(101)-oriented Nb4CoAs surface (space group #124), 3.9 Å thick film; DFT (PBEsol); work function Φ: 4.2 eV
Sr3Bi2 (space group #164), Bi-site As, 1 of 12 replaced; r2SCAN0; theoretical widest DOS gap near the Fermi level EF: 1.690 eV; theoretical HOMO-LUMO gap: 1.690 eV
ordered CdSe0.375Te0.625 (space group #8); HSE06 hybrid DFT; theoretical widest DOS gap near the Fermi level EF: 1.373 eV; theoretical HOMO-LUMO gap: 1.373 eV
(111)-oriented Rb2MnI6 surface (space group #225), 19.2 Å thick film; HISS; maximum local spin moment: 4.168 μB
Pd14SnSb (space group #123), neutral Sn on the Pd site (site 4 of 5), 32-atom host supercell, chemical potentials taken from the elemental phases; r2SCAN+rVV10 (remark: doubtful: it includes the strain energy of another functional's geometry); formation energy: -2.2 eV
Al6AsSb5 (space group #8), neutral Sb on the Al site (site 3 of 6), 48-atom host supercell, chemical potentials taken from the elemental phases; DFT-LDA (remark: doubtful: it includes the strain energy of another functional's geometry); formation energy: 1.7 eV
Sc6As2Se3S (space group #5); DFT (PBEsol); volume per atom: 19 Å^3/atom
(100)-oriented FrLiZnPo2 surface (space group #119), 6.8 Å thick film; PET-MAD-S 1.6 (machine-learned potential); γ_surf: 0.4 J m-2
ordered In0.375Ga0.625As (space group #6); r2SCAN meta-GGA; a-axis length: 7.165 angstrom; unit-cell parameter b: 4.118 angstrom; lattice parameter c: 13.67 angstrom
MgZnGa4O8 (space group R3m), Cd substituting for Ga (4-fold site), 1 in 16; r2SCAN meta-GGA; theoretical widest DOS gap near the Fermi level EF: 3.054 eV; theoretical HOMO-LUMO gap: 0.000 eV [measured: undoped Zn0.5Mg0.5Ga2O4 (alloy, spinel, Fd-3m): optical gap = 4.75 eV (single crystal, optical absorption)]
Zr5In2Sn (space group I4/mcm), Ge substituting for In, 1 in 8; r2SCAN+rVV10; energy of substitution: -1.5 eV
FePd2Al4 (space group #166); r2SCAN meta-GGA; calculated density: 6.137 g/cm3; nearest-neighbor distance averaged over all atoms: 2.535 angstrom; average nearest-neighbor distance around Fe (CN = 14): 2.715 angstrom
CeCoSb2 (space group #129); TASK (remark: doubtful); electronic DOS in a window of about ±0.2 eV centered on the Fermi energy: 0.741 states/eV per atom; degree of spin polarisation around EF: -44.49 %; maximum local spin moment: 1.418 μB
FePd2Ni6 (space group C2/m), (010) surface, 7.1 Å film; HSE03 (remark: doubtful: it includes the strain energy of another functional's geometry); γ_surf: 1.6 J m-2
Hf2ZrSn2Se10 (space group #2), Se-site S (next to 1 Hf and 2 Sn), 1 of 20 replaced; r2SCAN+D3(BJ); a-axis length: 3.774 angstrom; unit-cell parameter b: 7.345 angstrom; lattice parameter c: 14.52 angstrom; mean distance between the dopant and its 3 nearest neighbours: 2.585 angstrom; volumetric strain based on volume per atom: -0.541 %
(010)-oriented CoNi2Te2 surface (space group #72), 20.7 Å thick film; DFT (PBEsol); theoretical VBM–CBM gap: 0.0 eV